Calculations on an O atom (bonded to H and C; donating an H bond to O) of intact adsorbed HCOOH on surface-fluorinated monoclinic HfO2(001) bearing 7.6 bridging fluorine atoms per square nanometer (adsorbate coverage of 0.95 per nm²) with r2SCAN on r2SCAN+rVV10 geometries (remark: one of several forms of this termination; the surface is metastable, as it has a lower form) yield an O Bader charge (ground state) of -1.22 e, a Bader atomic charge q(O) in the core-hole final state, hole charge counted of -0.69 e and a change in adsorbate Bader electron population from the ground state to the core-hole state (overestimates electron transfer) of 0.17.
With r2SCAN on r2SCAN+rVV10 geometries, we obtain for a surface O atom (bonded to H and Zr, and to Zr of the adsorbate; 0.2 Å above the adsorbate-free surface's top heavy atom) beside the adsorbed product of the step (O)2Zr(NEtMe)2* + H2O → (O)2Zr(NEtMe)(OH)* + HNEtMe (earlier: Zr(NEtMe)4 binds at O-H and loses NEtMe as HNEtMe, then the grafted group loses NEtMe as HNEtMe to another O-H) on surface-hydroxylated m-ZrO2(-111) (4.5 OH_br/nm²) (adsorbate coverage of 0.75 per nm²) (remark: the product may have lower forms) an O Bader charge (ground state) of -1.35 e and a Bader atomic charge q(O) in the core-hole final state, hole charge counted of -0.84 e.